Calculations on Lu2WMo in P4mm with r2SCAN-L (remark: doubtful: it includes the strain energy of another functional's geometry) yield an E_f of 0.14 eV atom⁻¹.

Calculations on Cs3Rb2CuSb2 in R-3m (+4.5% shear, axes [0001] and [11-20]) with r²SCAN yield a static dielectric constant of 12.8.

Calculations on MgAg2SnTe4 in I-42m with r²SCAN yield an a of 6.431 Å, a cell length c of 13.02 Å, a ρ of 5.359 g/cc and an average nearest-neighbor distance of 2.789 Å.

With GGA-PBEsol, we obtain for Hg2Zn3S3Te2 in R3m a cell volume per atom of 24.9 A^3/atom.

With GGA-PBEsol, we obtain for Hf2TiRu3Al6 in Imm2 an average bond length from Hf to its 8 closest atoms of 2.736 Å.

With r²SCAN, we obtain for Y4GaAs5 in Imm2 a conduction-band effective mass of 0.50 m_0.

Calculations on K2NaLiZn2Te4 in C222 with GGA-PBEsol (remark: without LO-TO splitting) yield a highest-frequency Γ mode without LO–TO splitting of 348 cm-1.

With GW (G₀W₀@HSE06), we obtain for In3GaTe2SeS in Cm a calculated energy gap of 1.54 eV.

Calculations on Sc2Te3 in C2/c with r2SCAN+rVV10 yield a calculated lowest direct bandgap of 0.625 eV.

Calculations on K4Pd2Te3Se in Cm with r²SCAN yield a cell volume per atom of 31.4 A^3/atom.

With HSE, we obtain for Sr2IrCu in R3m a calculated energy gap of 0.00 eV.

Calculations on HfAl5 in Cmmm (uniaxially strained by +2% along [001]) with HSE yield a cell volume per atom of 17.0 A^3/atom.